First-principles data

Q: What does TASK give for oxygen vacancy near the interface of (0001)-oriented GaN with Al₂O₃ (3.8 Å into the amorphous Al2O3 from interface 2, the N face, (000-1), of GaN against Al2O3, at a site bonded to 4 Al) (remark: one site in one model; shallow levels aren't counted; a lower structure may be missing)?
A: The stable charge state q for EF anywhere in the GaN band gap is 2 e.

Q: What does HSE06 give for a Ga dangling bond (backed by three N) with added F near the interface of SiO2 on the polar faces of GaN (0.6 Å into the GaN from interface 1, the Ga face, (0001), of GaN against SiO2) (remark: one site in one model; shallow levels aren't counted; a lower structure may be missing)?
A: The stable charge state q for EF anywhere in the GaN band gap is 0.00 e.